First-principles data

Crystal & System & Functional & Remark & Mo 3d5/2 XPS peak position on a Fermi-referenced binding-energy scale calibrated with one measured line [eV] & Mo 3d5/2 binding energy shift relative to the substrate peak [eV] \\
\hline
0.5 ML O(3-fold hollow)/Mo(110)-(2×1) & surface Mo atom (bonded to H, O and 10 Mo, and to O of the adsorbate; 1.1 Å below the adsorbate-free surface's top heavy atom) beside reacted CF3COOH (split into C2F3O2 (on Mo) and H (on Mo)), coverage 0.89 per nm² & PBEsol ΔSCF on r²SCAN+rVV10 geometries & its lab check passed, but had no case like this; other products may be lower & 228.17 & 0.27 \\